Within ωB97M-V/SMD//B3LYP-D4, the aqueous cleavage of the Ge-O bond of Ge(OGeH3)2(OH)-OGeH3 (a cluster model of GeO2) by F⁻ (3 further explicit waters, etchant at 1 mol/L, associative path) (remark: this method missed its lab check) is found to have a Gibbs energy ΔG of the post-reactive complex relative to the reactants at infinite separation (25 °C) of 20.1 kJ mol⁻¹.